First-principles data

Q: What does TPSS give for GaBa5 (space group P4/mmm, #123) (remark: doubtful: it includes the strain energy of another functional's geometry)?
A: The enthalpy of formation is -0.1 eV/atom.

In the lab, unstrained AlFe3 (Fm-3m) shows a band gap of 0 eV (metallic, no gap).
Q: What does HSEsol give for D03 AlFe3 (uniaxially strained by -0.75% along [110])?
A: The calculated band gap is 0.0 eV.